Computed values

[r2SCAN] YRh6As4 (P-6m2): formation energy per atom = -0.75 eV atom⁻¹
[r2SCAN+rVV10] I5Y4Zn (C2/m, No. 12): calculated band gap Eg = 0.00 eV
[r2SCAN] Bi8Ga15P8Ru (1 1 -1) surface (P1, No. 1): E_surf = 0.63 J m-2
[r2SCAN] ordered ScSe0.2S0.8 (R-3m, No. 166): formation energy per atom = -2.05 eV atom⁻¹
[r2SCAN] Ca2FP (P3m1, No. 156): volume = 23.9 Å³/atom
[r2SCAN+rVV10] ordered Mg0.2Hg0.8Te (I-4m2, No. 119), Ag at an interstitial site (Ag_i) (remark: may include the filling of a band): binding energy Eb of one inserted Ag atom = -1.13 eV
[r2SCAN, against HSE06's band edges] In2O4Sr (Pnma, No. 62), Ru incorporated on the In sublattice (Ru_In): donor level below the CBM = 0.73 eV, energy separation between the deepest defect level and the nearest band edge = 1.66 eV
[DD-r2SCANH with spin-orbit coupling] ordered Ge0.5Si0.5O2 (I-4, No. 82): calculated band gap Eg = 9.63 eV